Simulation summary

Q: What does DFT-PBE give for TaCr$_{5}$N$_{6}$ (space group Cm, no. 8) (FM state)?
A: The net spin moment is 0.12 μB/atom.